Computed values

When CdCu2Nd2 [#65] is calculated with HSE06, the net magnetic moment is 1.41 μB/atom.
We ran r²SCAN+D3(BJ) on Pt substituting for Al in MgAl2O4 [Cmcm] (1 in 12) and found that its net spin moment of the cell is 1 μB and its largest spin moment on one atom is 0.573 μB.
We ran r²SCAN on Hf4MoGe3 [I4/mcm] and found that its formation energy is -0.64 eV/atom.
We ran r²SCAN on the (10-10) surface plane of La6RuSn2 [#189] (7.3 Å thick layer) and found that its mean distance to the nearest neighbour is 3.069 Å, its distance between the film's outermost nuclei is 5.861 Å and its shortest distance between two atoms is 2.973 Å.